formula & symmetry & system & theory & theoretical bandgap energy [eV] & observed \\
\hline
CaCl$_2$ & Fm-3m & lattice parameters set to SrCl$_2$ values & GW (G0W0@PBE) & 6.93 & unstrained CaCl2 (Pnnm): band gap = 10.5 eV (single crystal, XPS and quantum yield) \\
BAlSb$_2$ & R3m & under biaxial strain of -0.5% in the (0001) plane & GGA-PBE & 0.00 & - \\